Q: What does r2SCAN give for a (202̄3)-oriented RuV₃Zr₂ surface [P6₃/mmc, hexagonal]?
A: The γ_surf is 2.5 J m⁻².

Q: What does the study of a defect (r2SCAN, against HSE06's band edges, with one trapped carrier's self-interaction removed) give for a Na interstitial defect in AlLu₃O₆ [R3̄, rhombohedral]?
A: The defect formation energy (DFE) with E_F at the center of the band gap, under defect-favoring growth conditions is 1.13 eV and the interstitial incorporation energy of sodium from its elemental phase, with the Fermi level at the centre of the band gap is 1.07 eV.